First-principles data

O vacancy near the interface of SiO₂ on Si₀.₇₅Ge₀.₂₅(001) at the in-plane lattice constant of Si, 4.5 Å from interface 2 in a-SiO₂, coordinated by 2 Si
functional: DFT-HSE06
remark: one site in one model
net magnetic moment (spin only) in charge state 0: 0.00 μ_B
minimum silicon–silicon separation across the vacancy in the 0 charge state: 2.51 Å

Si DB backed by three C atoms near the 4H-SiC(11̄00)/SiO₂ interface, 4H-SiC side, 0.4 Å from interface no. 2
functional: DFT-HSE06
remark: one site in one model
net magnetic moment (spin only) in charge state 0: 1 μ_B
shortest bond length of the Si atom, to C, charge state 0: 1.861 Å
IAO-based partial atomic charge on Si at total charge 0: 0.78 e
largest Hirshfeld-projected spin on any one atom, an Si atom, charge state 0: 0.57 μ_B